DFT results

When AuCs6O2I (P-6m2) is calculated with r2SCAN meta-GGA, the net magnetic moment is 0.0 μB/atom.